First-principles data

* Mo3O12W (space group Cm, #8), -1.2% equibiaxial strain in (001): r2SCAN+SOC elastic strain energy 2.198 meV atom⁻¹, direction-averaged in-plane stress σip (positive for tension) -2.207 GPa
* C40 CrSi2, -0.5% equibiaxial strain in (0001): DFT-PBEsol elastic strain energy 0.823 meV atom⁻¹, direction-averaged in-plane stress σip (positive for tension) -2.309 GPa
* alpha-V2O5 (space group Pmmn), +3% biaxial strain in the (100) plane: DFT (r2SCAN) elastic strain energy 7.081 meV atom⁻¹, direction-averaged in-plane stress σip (positive for tension) 2.688 GPa
* InTa3 (space group P4/mmm, #123), -1.2% equibiaxial strain in (100): PET-MAD-S 1.6 (machine-learned potential) elastic strain energy 2.913 meV atom⁻¹, direction-averaged in-plane stress σip (positive for tension) -2.164 GPa
* wurtzite CSi, under +6.75% shear between [11-20] and [1-100]: DFT (r2SCAN) elastic strain energy 31.34 meV atom⁻¹, shear stress τ 14.37 GPa
* Al2S5SeZn3 (space group R3, #146), -1% equibiaxial strain in (0001): DFT-PBEsol elastic strain energy 1.305 meV atom⁻¹, direction-averaged in-plane stress σip (positive for tension) -1.022 GPa
* CoTa2 (space group I4/mcm, #140), -2% equibiaxial strain in (110): r2SCAN+SOC elastic strain energy 12.81 meV atom⁻¹, direction-averaged in-plane stress σip (positive for tension) -6.933 GPa
* P2SnZn (space group P-4m2, #115), +2% equibiaxial strain in (001): MS2 elastic strain energy 5.383 meV atom⁻¹, direction-averaged in-plane stress σip (positive for tension) 2.193 GPa
* CdSe2Te2Zn3 (space group Cm, #8), +3.6% biaxial strain in (001), no Poisson relaxation: Stillinger-Weber (force field) elastic strain energy 29.08 meV atom⁻¹, direction-averaged in-plane stress σip (positive for tension) 4.502 GPa
* B4P3Sb (space group P3m1), -0.5% uniaxial strain along [1-100]: PET-OMat-S (machine-learned potential) elastic strain energy 0.305 meV atom⁻¹, applied uniaxial stress (σ > 0 for tension) -1.423 GPa
* I4InK3 (space group I4/mmm, #139), ε_[100] = +2%, uniaxial: DFT (LDA) elastic strain energy 1.974 meV atom⁻¹, applied uniaxial stress (σ > 0 for tension) 0.763 GPa
* A15 IrTi3, +2.4% equibiaxial strain in (001): SevenNet-l3i5 (machine-learned potential) elastic strain energy 8.522 meV atom⁻¹, direction-averaged in-plane stress σip (positive for tension) 3.665 GPa